DFT results

crystal, system, theory, remark, log₁₀ of the upper-bound high-pressure-limit rate coefficient in s⁻¹ at 200 °C, log₁₀ of the upper-bound high-pressure-limit rate coefficient in s⁻¹ at 300 °C, log₁₀ of the upper-bound high-pressure-limit rate coefficient in s⁻¹ at 400 °C
gas-phase reaction Ru(iPr-amd)3 → Ru(iPr-amd)2 + iPr-amd, "iPr-amd: N,N'-diisopropylacetamidinato", a collision-limit estimate on PBE0-D3(BJ), not checked against measurements, -9.1, -3.5, 0.4
gas-phase reaction [Cu(OEt)]2 → 2 Cu(OEt), -, a collision-limit estimate on r2SCAN-D4//PBE0-D3(BJ), not checked against measurements, -7.3, -2.6, 0.6
gas-phase reaction MnI(CO)5 → Mn(CO)5 + I, -, a collision-limit estimate on ωB97M(2)//PBE0-D3(BJ), not checked against measurements, -7.9, -3.5, -0.5
gas-phase reaction CoI3 → CoI2 + I, -, a collision-limit estimate on ωB97M-V//PBE0-D3(BJ), not checked against measurements; spin-contaminated; a ground state's spin is unsure; spin-orbit coupling is treated only roughly; the program warned about an electronic state, 7.5, 8.8, 9.8
gas-phase reaction Ge(dmamp)2 → Ge(dmamp) + dmamp, dmamp: 1-dimethylamino-2-methyl-2-propoxo, a collision-limit estimate on r2SCAN-D4//PBE0-D3(BJ), not checked against measurements, -17.8, -10.9, -6.1
gas-phase reaction WO2Cl2 → WOCl2 + O, -, a collision-limit estimate on CCSD(T)//PBE0-D3(BJ), not checked against measurements; a ground state's spin is unsure, -57.0, -43.9, -34.7
gas-phase reaction IrCp(CO)(SMe2) → IrCp(SMe2) + CO, -, a collision-limit estimate on r2SCAN-D4//PBE0-D3(BJ), not checked against measurements; a ground state's spin is unsure, -14.7, -8.9, -4.8
gas-phase reaction AlFCl2 → AlCl2 + F, -, a collision-limit estimate on ωB97M(2)//PBE0-D3(BJ), not checked against measurements, -52.9, -40.7, -32.1